Ba2ZnSe3 (Pnma)
functional: r²SCAN+rVV10
incompressibility: 42 GPa

TeSe (P3221)
functional: r²SCAN+D4
incompressibility: 19 GPa

Ag2MgGeS4 (I-42m)
functional: r2SCAN
incompressibility: 61 GPa

Mg2InB2 (P63/mmc)
functional: r2SCAN
incompressibility: 90 GPa

Ca4Nb2O9 (P3c1)
functional: r2SCAN
incompressibility: 134 GPa

Ho3Mn2Ni7 (R-3m)
functional: r2SCAN
incompressibility: 130 GPa

ZnGa2Al3 (P-3m1)
functional: PBEsol
incompressibility: 73 GPa

Ba5Bi6O18 (R3)
functional: r2SCAN
incompressibility: 104 GPa

Ni(BrO3)2 (P3)
functional: r²SCAN+U
incompressibility: 34 GPa

MgNiRhAl5 (P31m)
functional: r2SCAN
incompressibility: 124 GPa

ordered Cs1.5K0.5ReN3 (Aem2)
functional: r2SCAN
incompressibility: 28 GPa

AgZn2GaTe4 (I-42m)
functional: r2SCAN
incompressibility: 48 GPa

BaPdP (P21/c)
functional: r²SCAN+rVV10
incompressibility: 67 GPa

Pd5P8S2 (P21/c)
functional: r²SCAN+rVV10
incompressibility: 94 GPa

rhombohedral sodium metaniobate (R3c)
functional: r²SCAN+rVV10
incompressibility: 126 GPa
measured: NaNbO3 (Pbcm): bulk modulus 157.5 GPa (298 K)

Ho2CuGe3 (P3m1)
functional: r2SCAN
incompressibility: 88 GPa